Calculated properties

Calculations on CaRuNiSi2 (I-4m2) with HSE06 hybrid DFT yield a computed E_g of 0.0 eV.
Calculations on orthorhombic CN2OS2 (P212121) (at 1 GPa) with HSE06+D3(BJ) yield a computed E_g of 3.3 eV.
Calculations on sphalerite zinc selenide with HISS yield a computed E_g of 2.9 eV. When ZnSe (F-43m) is measured, the band gap is 2.7 eV (p-type).
With DFT (PBEsol), we obtain for tetragonal NbRh3Al2 (P4/mmm) (on the lattice of NbRh3Ga2) a computed E_g of 0.0 eV.
Calculations on coesite (SiO2) (C2/c) (+2.4% biaxial strain in the (100) plane) with r2SCAN+D3(BJ) yield a computed E_g of 6.3 eV. In experiments on unstrained SiO2 (hexagonal, P3121), the band gap is 8.9 eV (direct).
With MS2, we obtain for Pd2GaSi (P4/mmm) a computed E_g of 0.0 eV.
With GLLB-SC, we obtain for BaMgPF (P4/nmm) a computed E_g of 3.5 eV.
With r2SCAN meta-GGA, we obtain for tetragonal K3In2Br5 (I4/mmm) a computed E_g of 2.1 eV.
Calculations on orthorhombic MoRu7 (Fmm2) with HSE06 hybrid DFT yield a computed E_g of 0.0 eV.
Calculations on monoclinic ZrReS4 (Cm) with r2SCAN+D3(BJ) yield a computed E_g of 0.0 eV.
With HSE06 hybrid DFT, we obtain for tetragonal LuScCu2O2S2 (P4mm) a computed E_g of 2.5 eV.
Calculations on cubic CsRb2As (Fm-3m) (on the lattice of CsK2As) with PBE0 yield a computed E_g of 2.3 eV.